Simulation summary

- 3C-gallium monophosphide, defect pair of a H interstitial defect and N replacing P, charge 0, spin 1/2, about C3v symmetry, nucleus: N with 1 H at 1.04 Å and 3 Ga at 2.03 Å, part of the defect, 3.16 Å from the atom with the most spin: DD-PBE0 on HSE06 geometries isotropic ¹⁴N hfcc 57.7 MHz, axial part b of the ¹⁴N hyperfine interaction (A∥ = a_iso + 2b) 4.00 MHz, ¹⁴N NQCC 0.02 MHz, N↑ − N↓ in the atom's Voronoi cell 0.076 electrons
- TiAlN2 (space group I41/amd, tetragonal), Sb interstitial migration, ordered phase of the alloy: r2SCAN Bader charge on Sb at the saddle point 0.03 e, magnetic moment of Sb at the transition state 0 Bohr magnetons, relaxation volume at the saddle point 38.4 Å3, d_min(Sb-N) at the TS 2.02 Å, d_min(Sb-Al) at the TS 2.23 Å, d_min(Sb-Ti) at the TS 2.33 Å
- originally adsorbate-free (111) facet of bixbyite Y2O3 after an uptake of 0.5 HBr per nm², 1.94 nm² slab cell: r2SCAN+rVV10 mean QTAIM (Bader) atomic charge of added H bonded to 1 O 0.58 e, average H–O bond length of added H bonded to 1 O 0.962 Å
- adlayer of OH on the Al-terminated (10-11) surface of Ni2Al3, slab cell with a surface area of 1.21 nm²: optB88-vdW//rev-vdW-DF2 (remark: not checked against measurements; the surface itself rearranges) adlayer formation energy per adsorbate at 8.3/nm², with gaseous H2O and H2 as reference states -1.78 eV, adlayer formation energy per adsorbate at 12.4/nm², with gaseous H2O and H2 as reference states -1.72 eV
- cassiterite (tin(IV) oxide), defect pair of a H interstitial defect and Zn replacing Sn, ground-state configuration in each charge state: HSE06 (remark: the supercell may bias an open shell's anisotropy; not checked against measurements) (0/-1) charge transition level above the VBM at -1.5% hydrostatic volume change 0.973 eV, (0/-1) charge transition level above the VBM at +1.5% hydrostatic volume change 0.995 eV, (0/-1) charge transition level above the VBM at -2% biaxial strain in the (001) plane 0.969 eV, (0/-1) charge transition level above the VBM at +2% biaxial strain in the (001) plane 1.005 eV, CTL (0/-1) from the valence band edge at -1% strain, [100] uniaxial loading, most favourable orientation 0.984 eV, CTL (0/-1) from the valence band edge at +1% strain, [100] uniaxial loading, most favourable orientation 0.987 eV
- *HCHO → *HCO + *H on CH2CHCH2*-precovered Ru(0001), 2.9 CH2CHCH2* nm⁻², slab cell with a surface area of 1.02 nm²: optB88-vdW//rev-vdW-DF2 (remark: the same calculation in rev-vdW-DF2 missed its lab check on clean surfaces' barriers) transition-state energy relative to the adsorbed reactant 0.17 eV, ΔE_a,app (covered − clean), with gas-phase reference states -0.06 eV
- cubic gallium monoarsenide, Ir replacing Ga, defect charge +1, spin moment 1 μ_B, phonon-electron scattering not included: HSE06 (partly with r2SCAN force constants) + T-matrix and Boltzmann transport (remark: the same calculation in r2SCAN missed its lab check on dopants that give free carriers; the defect's scattering is probably a little low; leaves out scattering by the defect's spin or reorientation; rough, as its electronic state depends on the k-points) defect concentration for a 10% reduction in lattice thermal conductivity at 300 K 1.3e+18 per cm³, defect concentration for a 50% reduction in lattice thermal conductivity at 300 K 3.5e+19 per cm³
- COOH adsorbed on Ir(211) precovered with 1.6 acac per nm², 1.82 nm² cell, acac: acetylacetonate: r2SCAN+rVV10//rev-vdW-DF2 (remark: the same calculation in rev-vdW-DF2 missed its lab check on clean surfaces; the layer has a lower arrangement that the search missed; the search may have missed a lower arrangement of the layer; the clean surface's cell may differ in width) adsorption energy difference from the bare surface (positive if weaker) -0.11 eV
- amorphous 4:1:1 indium-gallium-zinc oxide, Ga atom (bonded to 4 O; 3.28 Å from the defect) at interstitial H (charge -1; as a hydroxyl; nearest metals In at 2.6 Å, In at 2.7 Å, In at 2.8 Å, Zn at 3.2 Å and In at 3.2 Å): r2SCAN (remark: such values missed their lab check; a learned potential made the glass; it may ionize in a larger cell; metals trap two of the electrons, and in HSE06 such forms are almost never as stable as charge +1) quadrupole interaction constant C_Q of the ⁷¹Ga nucleus -14.4 MHz, asymmetry parameter of the nuclear quadrupole interaction 0.69
- α-cristobalite SiO2(101) with 4.9 Q³ silanols/nm², Si atom (in C8H23OSb2Si2; bonded to 3 C and Sb; one of 2 alike) of the adsorbed product of the step O-Sb(OEt)2* + Sb(SiMe3)3 → O-Sb(OEt)(Sb(SiMe3)2)* + SiMe3(OEt) (earlier: Sb(OEt)3 binds at O-H and loses OEt as EtOH), surface concentration Γ = 0.61 nm⁻²: r2SCAN ΔSCF on r2SCAN+rVV10 geometries (remark: not checked against measurements; the product may have lower forms) initial-state part of the Si 2p3/2 shift (relative to Si bonded to 3 C and Sb in gaseous Sb(SiMe3)3) 0.88 eV
- P substituting for Ti in amorphous Ti35Al15N50, avg. over sites: r2SCAN (remark: not checked against measurements; a learned potential made the glass) E_sub with μ_P and μ_Ti set to the bulk elements 3.81 eV
- amorphous indium gallium oxide with an atomic In:Ga ratio of 1:2, Ga atom (neighbours O at 1.86, 1.87 and 1.89 Å; H at 1.52 Å; nearest metal Ga at 3.03 Å; 1.52 Å from the defect) at an O vacancy holding one H (charge -1; as H on metal; the missing O was bonded to 3 Ga; nearest metals Ga at 2.0 Å, Ga at 2.0 Å, Ga at 2.6 Å, In at 3.2 Å and Ga at 3.3 Å): HSE06 ΔSCF on r2SCAN geometries (remark: not checked against measurements; a learned potential made the glass; metals trap two of the electrons, and in HSE06 such forms are almost never as stable as charge +1; without the cell's charged background, about 0.2 eV higher per unit of positive charge) core-electron binding energy shift ΔCEBE of Ga 2p from the Ga mean in the defect-free film -0.51 eV
- BCl(NH2)2 + NH3 → B(NH2)3 + HCl (gas-phase protonolysis): transition-state theory with Eckart tunneling on PBE0-D3(BJ)//ωB97X-D3(BJ) (remark: the same calculation in ωB97M-V missed its lab check on rates) log10 of the bimolecular rate constant in cm³/(molecule·s) at 100 °C (high-pressure limit) -18.9, log10 of the bimolecular rate constant in cm³/(molecule·s) at 200 °C (high-pressure limit) -17.7, log10 of the bimolecular rate constant in cm³/(molecule·s) at 300 °C (high-pressure limit) -16.9, log10 of the bimolecular rate constant in cm³/(molecule·s) at 400 °C (high-pressure limit) -16.4
- the aqueous conversion of [B(C2H3O2)2(OH)(H2O)] (tetrahedral, singlet, ligand bound by 2 carboxyl O) to [B(C2H3O2)(C2H4O2)(OH)2] (tetrahedral, singlet, ligand bound by 2 carboxyl O, protonated at carboxyl O), balanced by liquid water; ligand, in any protonation state: acetate: ωB97M-V/SMD//B3LYP-D4 with no outer waters (remark: not checked against measurements) standard-state Gibbs free energy change (25 °C) -4.6 kJ mol⁻¹
- HfZrO4 (space group Pc), La on Zr's site next to N on O's site, polar orthorhombic phase, Hf and Zr in alternate (001) planes, charge 0, on the O site with 2 Zr at 2.04 to 2.16 Å and 1 Hf at 2.13 Å, atom: N with 1 O at 1.54 Å, 2 Zr at 2.12 to 2.82 Å, 1 Hf at 2.14 Å and 1 La at 2.44 Å, part of the defect: r2SCAN ground-state q_Bader(N) -0.96 e
- reaction AlH3(N(CH3)3)* → AlH2(N(CH3)3)* + H* on Al/Cu-terminated η2-CuAl(001) (axes b < c < a): rev-vdW-DF2 d(Al–H) at the transition state for the bond being cleaved 2.69 Å, rigid-slab imaginary frequency at the first-order saddle point, given as a positive number 377 cm⁻¹, zero-point energy correction to the forward activation energy -0.07 eV